Calculated properties

With r2SCAN, we obtain for LiHf3Re2 (space group Fd-3m) a bulk elastic modulus of 156 GPa.

Calculations on Ti9Re7Ni2 (space group Cmmm) (partner: Cu(111), face: (0 1 0)) with PBEsol yield a PBEsol-calculated adhesion work with the copper (111) surface of 3.79 J/m² and a W_ad/W_coh with Cu(111) (PBEsol) of 1.15.

With r2SCAN, we obtain for NiSi2 on BeTe(001) an interfacial energy of 0.353 J/m².

Calculations on P42/nmc Zn3P2(001) on R-3m NaErS2(10-14) with r2SCAN+rVV10 with HSE06 band edges (remark: 4f levels left out) yield a band offset VBM(Zn3P2) − VBM(NaErS2) of 2.48 eV and a band offset CBM(Zn3P2) − CBM(NaErS2) of 0.510 eV.

Calculations on P6422 TaSi2(10-11) on R-3c GaF3(11-20), fit 3 with r2SCAN+rVV10 (remark: this method failed a lab check: work of separation) yield a work per unit area to separate the interface into two free surfaces of 1.14 J/m².

Calculations on P21/c ZrO2(110) on C2/m Zn2V2O7(110) with r2SCAN+rVV10 yield a work per unit area to separate the interface into two free surfaces of 1.47 J/m², a shortest nearest-neighbour distance across the interface of 1.91 Å and an interface dipole (ID) of -0.947 eV.

With r2SCAN+rVV10, we obtain for Fm-3m Ca(110) on Pm-3m MgAu(110), fit 2 a work per unit area to separate the interface into two free surfaces of 1.51 J/m², a shortest nearest-neighbour distance across the interface of 2.84 Å and a junction contact potential of -1.27 eV.

With r2SCAN, we obtain for YTa2N4 (space group Cmcm) a magnetic moment of 0.00 Bohr magnetons per atom.

With r2SCAN, we obtain for ordered Hg0.875Cd0.125Ga2O4 (space group P-43m) a modulus of rigidity of 51 GPa and an elastic modulus (E) of 139 GPa.

Calculations on the ZnF2(100) [P42/mnm]/LaOBr(001) [P4/nmm] heterojunction with r2SCAN+rVV10 with HSE06 band edges yield a band offset VBM(ZnF2) − VBM(LaOBr) of -2.45 eV and a band offset CBM(ZnF2) − CBM(LaOBr) of -1.33 eV.

Calculations on Sb(0001) [R-3m]/Te(10-10) [P3121] with r2SCAN+rVV10 with HSE06 band edges (remark: this method failed a lab check: a barrier's change between two metals on one substrate) yield an n-type Schottky barrier height of 0.0728 eV and a p-type Schottky barrier height of 0.339 eV.

With DD-r2SCANH with spin-orbit coupling, we obtain for Zn8TeSe2S5 (space group P-42m) a calculated bandgap of 2.92 eV.